| Compound | Space group | Case | Theory | Remark | Result |
|---|---|---|---|---|---|
| Zn2SbTe | P-6m2 | - | r2SCAN | doubtful | average band velocity magnitude at EF 8.072 10⁵ m/s |
| ScRhNiCu | F-43m | - | PBEsol | - | average band velocity magnitude at EF 3.003 10⁵ m/s; Hill shear modulus 41.43 GPa; E_Hill 114.6 GPa; C11 181.9 GPa; C12 153.4 GPa; C44 81.60 GPa |
| CaZrCu2 intermetallic | P4/mmm, No. 123 | on the lattice of CaZrIr2 | HSE06 | doubtful | average band velocity magnitude at EF 4.154 10⁵ m/s |
| MnIr2Ga intermetallic | P4/mmm, No. 123 | - | r2SCAN+rVV10 | doubtful | average band velocity magnitude at EF 2.948 10⁵ m/s |
| PtAu2Zn | P4/mmm | on the lattice of NiAu2Zn | rMS-RPBEl | doubtful | average band velocity magnitude at EF 6.237 10⁵ m/s |
| ordered In0.25Al0.75 | Cmmm, No. 65 | - | r2SCAN+SOC | doubtful | average band velocity magnitude at EF 12.62 10⁵ m/s |
| L12 PtPd3 | - | -1% biaxial strain in the (001) plane | HSE06 | doubtful | average band velocity magnitude at EF 3.068 10⁵ m/s |
| WCu2 | P6/mmm | on the lattice of TiCu2 | BEEF-vdW | doubtful | average band velocity magnitude at EF 2.700 10⁵ m/s |
| Ir2ZnSi (iridium zinc silicide) | P4/mmm, No. 123 | - | HSE06 | doubtful | average band velocity magnitude at EF 6.831 10⁵ m/s |
| HfAu2Cu intermetallic | P4/mmm, No. 123 | on the lattice of TaAu2Cu | r2SCAN | doubtful | average band velocity magnitude at EF 6.886 10⁵ m/s |
| PtAg3 intermetallic | Pm-3m, No. 221 | +3% uniaxial strain along [111] | AM05 | doubtful | average band velocity magnitude at EF 8.931 10⁵ m/s |
| BaRuAs2 (barium ruthenium arsenide) | R-3m, No. 166 | - | HSE06 | doubtful | average band velocity magnitude at EF 3.699 10⁵ m/s |
| MoGeO2 | R-3m, No. 166 | - | PBEsol | - | average band velocity magnitude at EF 6.221 10⁵ m/s; Hill shear modulus 82.88 GPa; E_Hill 211.9 GPa; C11 307.7 GPa; C12 113.1 GPa; C13 46.20 GPa |
| SrYAg2 intermetallic | P4/mmm, No. 123 | on the lattice of SrCaAg2 | PBEsol | - | average band velocity magnitude at EF 4.272 10⁵ m/s; ħω_p (directional average) 4.611 eV; intraband plasma energy for polarisation parallel to the basal plane 4.734 eV; Drude plasma energy ħω_p along the c axis 4.354 eV; bulk resistivity × MFP, directional mean 11.66 10⁻¹⁶ Ω m²; basal-plane ρλ 11.23 10⁻¹⁶ Ω m² |
| SrLaYAg intermetallic | P4mm, No. 99 | on the lattice of CaLaYAg | r2SCAN | doubtful | average band velocity magnitude at EF 2.700 10⁵ m/s |
| MgPtPd2 intermetallic | P4/mmm, No. 123 | - | optB88-vdW | doubtful | average band velocity magnitude at EF 3.407 10⁵ m/s |
| Sr2LaCu intermetallic | P4mm, No. 99 | - | r2SCAN | doubtful | average band velocity magnitude at EF 2.304 10⁵ m/s |
| La2CoSn intermetallic | R3m, No. 160 | - | r2SCAN+rVV10 | - | average band velocity magnitude at EF 2.460 10⁵ m/s |
| RuLiZn2 | P4/mmm | - | vdW-DF3-opt1 | doubtful | average band velocity magnitude at EF 5.100 10⁵ m/s |
| BaIr intermetallic | R-3m, No. 166 | at 6 GPa | r2SCAN | - | average band velocity magnitude at EF 2.776 10⁵ m/s; max. atomic spin moment ms 0.000 Bohr magnetons |
| WNbMoAl intermetallic | P4mm, No. 99 | - | WC | doubtful | average band velocity magnitude at EF 2.860 10⁵ m/s |
| BaCuGe2 | R-3m | - | PBEsol | - | average band velocity magnitude at EF 6.398 10⁵ m/s; Hill shear modulus 30.71 GPa; E_Hill 79.11 GPa; C11 109.9 GPa; C12 43.85 GPa; C13 39.97 GPa |
| TiPtNiZn intermetallic | I-4m2, No. 119 | -2.25% uniaxial strain along [100] | vdW-DF-cx | - | average band velocity magnitude at EF 1.668 10⁵ m/s; elastic strain energy 1.320 meV atom⁻¹; uniaxial tensile stress (negative in compression) -1.537 GPa |
| ZrIr2Zn | P4/mmm | - | vdW-DF3-opt1 | doubtful | average band velocity magnitude at EF 5.642 10⁵ m/s |
| In3Ge (indium germanide) | I4/mmm, No. 139 | - | LDA | - | average band velocity magnitude at EF 11.01 10⁵ m/s |
| SrLa intermetallic | P4/nmm, No. 129 | on the lattice of CaLa | LDA | doubtful | average band velocity magnitude at EF 2.296 10⁵ m/s |
| Zr2AgAl intermetallic | P4/mmm, No. 123 | +1% uniaxial strain along [110] | LDA | - | average band velocity magnitude at EF 3.480 10⁵ m/s |
| Mg2LiNi intermetallic | P4/mmm, No. 123 | - | r2SCAN | doubtful | average band velocity magnitude at EF 5.104 10⁵ m/s |
| SrCa2Cd intermetallic | P4mm, No. 99 | - | PBEsol | doubtful | average band velocity magnitude at EF 3.319 10⁵ m/s |
| ordered Ba0.75Ca0.25 | P-6m2, No. 187 | - | PBEsol | doubtful | average band velocity magnitude at EF 1.955 10⁵ m/s |
| L12 Pt3Ag | - | +1% uniaxial strain along [110] | optB86b-vdW | - | average band velocity magnitude at EF 4.147 10⁵ m/s; elastic strain energy 0.811 meV atom⁻¹; uniaxial tensile stress (negative in compression) 1.621 GPa |
| ScHfCuZn intermetallic | P4mm, No. 99 | - | AM05 | doubtful | average band velocity magnitude at EF 1.944 10⁵ m/s |